We ran a collision-limit estimate on ωB97M(2)//PBE0-D3(BJ) on the gas-phase reaction SnH3I → SnH3 + I (remark: not checked against measurements) and found that its log10 k_∞ (s⁻¹), upper bound, 200 °C is -14.0, its log10 k_∞ (s⁻¹), upper bound, 300 °C is -8.7 and its log10 k_∞ (s⁻¹), upper bound, 400 °C is -5.1. When the gas-phase reaction Si(NH2)4 → Si(NH2)3 + NH2 is calculated with a collision-limit estimate on ωB97M(2)//PBE0-D3(BJ) (remark: not checked against measurements), the log10 k_∞ (s⁻¹), upper bound, 200 °C is -33.4, the log10 k_∞ (s⁻¹), upper bound, 300 °C is -24.1 and the log10 k_∞ (s⁻¹), upper bound, 400 °C is -17.6.